Computed values

r2SCAN+rVV10 predicts that SnInS3(10-12) surface in P-31m has a surface energy of 0.22 J/m2. DFT (r2SCAN) predicts that the (100) surface of Ag2HgSiSe2S2 in C2 (remark: may be polar) has a surface energy of 0.77 J/m2. DFT (r2SCAN) predicts that Hf2Y3N4(3 1 -2) surface in C2/m has a surface energy of 1.28 J/m2. DFT (r2SCAN) predicts that WMgSrBaO6(2 1 0) surface in F-43m has a surface energy of 1.26 J/m2. DFT (r2SCAN) predicts that the (310) surface of NiTaO4 in I41md (remark: may be polar) has a surface energy of 1.12 J/m2. DFT (r2SCAN) gives ZnPo(3 3 1) surface in F-43m (remark: may be polar) a surface energy of 0.36 J/m2. r2SCAN+rVV10 predicts that the (10-1) surface of YSb3S6 in P21/m has a surface energy of 0.28 J/m2. r2SCAN+rVV10 gives the (401) surface of As2TeS2 in C2/m a surface energy of 0.21 J/m2. DFT (r2SCAN) predicts that Fe8Si(1 1 1) surface in C2/m has a surface energy of 2.55 J/m2. DFT (PBEsol) predicts that the (510) surface of Ti3Si in P42/n has a surface energy of 2.26 J/m2. DFT (r2SCAN) predicts that Rh7Cr3(0 0 1) surface in Amm2 has a surface energy of 2.35 J/m2. r2SCAN+U predicts that Ni4Zn3Sb2O12(1 0 0) surface in C2/c has a surface energy of 1.40 J/m2. r2SCAN+rVV10 gives the (120) surface of Mg3ZnO4 in Pmn21 a surface energy of 1.57 J/m2. DFT (r2SCAN) gives the (011) surface of Sr2CuGeSi2 in Fmmm a surface energy of 1.01 J/m2. DFT (r2SCAN) predicts that BeCaGe(0001) surface in P-6m2 has a surface energy of 1.23 J/m2. DFT (r2SCAN) predicts that the (310) surface of InAlTe2 in I4/mcm has a surface energy of 0.20 J/m2. r2SCAN+U gives spinel Fe2MnO4(3 1 0) surface a surface energy of 1.44 J/m2. DFT (r2SCAN) predicts that Ti3AlN2(20-21) surface in P6_3/mmc has a surface energy of 1.91 J/m2. DFT (r2SCAN) gives Co6Si2B(11-20) surface in P-62m a surface energy of 2.33 J/m2. r2SCAN+U predicts that NiKSbO4(1 1 1) surface in Cm has a surface energy of 0.80 J/m2. DFT (r2SCAN) gives AuMg2Sr(1 3 0) surface in Cmcm a surface energy of 0.69 J/m2. r2SCAN+rVV10 gives Ca2PBr(10-17) surface in R-3m a surface energy of 0.60 J/m2. r2SCAN+rVV10 gives the (001) surface of NaErTi2O6 in Pmc21 (remark: may be polar) a surface energy of 1.85 J/m2. DFT (r2SCAN) gives ZrBaTeO6(0001) surface in P-31c (remark: may be polar) a surface energy of 1.71 J/m2. DFT (r2SCAN) gives A15 SnZr3(1 1 0) surface a surface energy of 1.66 J/m2. DFT (r2SCAN) gives PdYLiGe2(1 0 2) surface in I-4m2 a surface energy of 1.26 J/m2. DFT (r2SCAN) predicts that Cr8O21(0 1 1) surface in P1 has a surface energy of 0.36 J/m2. DFT (r2SCAN) predicts that Ni5CaSi2(1 2 1) surface in Immm (spin polarisation off) has a surface energy of 1.68 J/m2. DFT (r2SCAN) gives CuSmSb2(1 0 1) surface in P4/nmm a surface energy of 0.80 J/m2. r2SCAN+rVV10 gives Zn2HgTe3(2 2 -1) surface in Cc a surface energy of 0.46 J/m2. DFT (r2SCAN) predicts that Co9Zr2Th(11-26) surface in R-3m has a surface energy of 2.09 J/m2. DFT (r2SCAN) predicts that the (310) surface of Ga4As3P in P-43m has a surface energy of 0.93 J/m2.